Compound  Case  Method  Remark  Shortest Ru-Ru bond distance [Å]  Longest Ru–Ru bond length [Å]  Ru–I bond length to the adsorbate [Å]  Ru–Ti bond length to the adsorbate [Å]
O-precovered Ru(0001) (0.25 ML, hcp sites, 2×2)  surface Ru atom (bonded to 9 Ru, and to I and Ti of the adsorbate; 1.1 Å below the adsorbate-free surface's top heavy atom; one of 2 alike) beside intact adsorbed TiI4, coverage 0.99 × 10¹⁴ cm⁻²  r2SCAN+rVV10  partly dissociated, with a bond stretched by over 18%; at best metastable, as a reacted form is lower; a bond of the surface opens  2.59  2.81  2.77  3.06